Computed values

- L21 Mn2TiSi, double counting: fixed, bands: r2scan, kelvin: 600: r2SCAN+DMFT at 600 K with a fixed double counting, paramagnetic Eg (DMFT, paramagnetic) 0.0 eV, maximum persistent local magnetic moment along one axis in the paramagnetic state (DMFT) 0.66 μB, largest instantaneous local magnetic moment along one axis from DMFT 1.96 μB
- CuInSn2SiN4 in No. 14: r2SCAN+rVV10 mean atomic volume 15.1 Å³ per atom
- In2VAsSe6 in No. 6: r2SCAN+rVV10 density ρ 5.23 g cm⁻³, formation energy ΔEcp relative to the most competing phases 49 meV per atom, cohesive energy 3.53 eV per atom, electronic DOS g(EF) 0.10 per eV per atom
- ScNiZn3Bi4 in No. 1: r2SCAN+rVV10 mean atomic volume 23.6 Å³ per atom
- ScZr2NbFe8 in No. 160, u: 6.2, double counting: fixed, bands: r2scan, kelvin: 600: r2SCAN+DMFT at 600 K with U = 6.2 eV and a fixed double counting, paramagnetic Eg (DMFT, paramagnetic) 0.0 eV, maximum persistent local magnetic moment along one axis in the paramagnetic state (DMFT) 0.80 μB, largest instantaneous local magnetic moment along one axis from DMFT 1.97 μB
- YAlCO in No. 186: r²SCAN shear modulus of elasticity 108 GPa, elastic modulus 265 GPa
- Pt2ScInTe5 in P-1: r2SCAN+rVV10 formation enthalpy -0.59 eV per atom
- Na3LiFe4O12 in No. 146: r²SCAN density ρ 3.87 g cm⁻³, formation energy ΔEcp relative to the most competing phases 13 meV per atom, cohesive energy 4.38 eV per atom